Calculated properties

1. Cs2NaVO4 (space group P21/m): DFT (r2SCAN) rms displacement of Cs along the a axis at 298 K 0.146 Å, root mean square displacement (RMSD) of Cs along the crystallographic b axis at 298 K 0.138 Å, root-mean-square displacement of cesium along the c axis at 298 K 0.128 Å, rms displacement of Na along the a axis at 298 K 0.119 Å, root mean square displacement (RMSD) of Na along the crystallographic b axis at 298 K 0.125 Å, root-mean-square displacement of sodium along the c axis at 298 K 0.123 Å
2. CuSeO4·H2O (space group P-1): DFT (r2SCAN) calculated VBM–CBM gap 1.49 eV